According to PBEsol, a Ti adatom on Mo(100) has a distance to the closest Mo atom at the energetically most favorable site of 2.57 Å, an adsorption height at the most stable site, measured from the clean surface's topmost atom of 1.43 Å, a Bader charge at the lowest-energy site of 0.55 e and an absolute value of the Hirshfeld-projected spin moment on the adatom, most stable site of 0.00 Bohr magnetons.